DFT results

compound & space group & method & remark & result \\
\hline
orthorhombic Ni-Au-Pd compound Ni3Au3Pd2 & C222, orthorhombic & PBEsol+SOC & - & density of electronic states g(E) within roughly 0.4 eV on either side of the Fermi level 1.376 states/eV per atom; highest spin moment of any atom 0.661 Bohr magnetons; highest atom-resolved orbital moment mL in absolute value 0.070 Bohr magnetons \\
orthorhombic V-Ru-Pt-Au compound VRuPtAu & Pmmm, orthorhombic & r²SCAN & doubtful & density of electronic states g(E) within roughly 0.4 eV on either side of the Fermi level 0.774 states/eV per atom; spin polarisation near the Fermi level 65.31 %; highest Gamma-point phonon wavenumber of the calculated cell 228.7 cm⁻¹; highest spin moment of any atom 1.700 Bohr magnetons \\